Computed values

With r²SCAN, we obtain for a (111)-oriented GeHf₃O₈ surface (I-42m) a surface energy γ of 1.58 J m⁻².

Calculations on Ba3Si2As4 (C2/c) with r²SCAN yield a calculated Kane parameter E_p for the transition across the lowest direct bandgap of 0.00 eV.

Calculations on Th2Zn17-type Al₂Fe₁₅Sm₂ with r²SCAN (remark: 4f moments left out) yield a largest local moment of 2.81 μ_B, a magnetic polarization J of 1.59 T, an abs(P(E_F)) of 51 % and an energy by which FM order is favored over the best competing order of 105 meV per magnetic atom.

With r²SCAN, we obtain for MgNiP (Pnma) a fraction of the positive contribution to thermal expansion canceled by modes with negative Grüneisen parameters at 300 K (r2SCAN) of 0.00 %, a r2SCAN full-QHA average linear CTE at 300 K of 16.7 ppm/K and an adiabatic temperature change with pressure dT_ad/dP (300 K, r2SCAN) of 4.85 K/GPa.

Calculations on Ir₂OSc₆ (P2₁/c) with r²SCAN yield a formation energy per atom of -1.29 eV/atom.

Calculations on a (001)-oriented SSc₂ surface (P4/nmm) with r²SCAN yield an electron work function of 3.57 eV.

Calculations on a (001)-oriented AcHg₆ surface (P4/mmm) with r²SCAN yield an electron work function of 3.58 eV.

With rev-vdW-DF2, we obtain for Cs2GeCl6 (Fm-3m) a density ρ of 3.45 g/cc and an energy relative to competing phases of -66 meV/atom. Experiment gives it a density of 3.45 g/cm³ ((NH4)2PtCl6 type, single crystal).

With r²SCAN, we obtain for a (112)-oriented In₄LaNi surface (Cmcm) (without spin polarization) an electron work function of 3.95 eV.

With Boltzmann equation in the hybrid HSE06, with Sc's mass set to 114.8, we obtain for C₃N₆Sc₂ (R-3c) (temperature: 300, grain: 20, mass of: Sc, mass: 114.8) an orientationally averaged lattice thermal conductivity κ_lat with boundary scattering in 20 nm grains and a modified mass for one element (HSE06-BTE, T = 300 K) of 2.45 W/mK.

Calculations on Pb2Tm6MnS14 (P3) with r²SCAN yield a V/N of 21.7 Å³/atom.

With HSE, we obtain for Al₂GeMgN₄ (I-42m) a calculated E_g (direct) of 4.71 eV.

With HSE, we obtain for 9R-BaGeO3 (R-3m) a net spin moment of 0.00 μB/atom.

Calculations on AuCuS (Cmcm) with HSE yield a formation energy per atom of -0.21 eV/atom.

With r²SCAN, we obtain for a (20-21)-oriented GaN₂Ti₃ surface (P6₃/mmc) a surface energy γ of 1.82 J m⁻².

With HSE, we obtain for NaO₈Ta₃ (P2₁/c) a net spin moment of 0.00 μB/atom.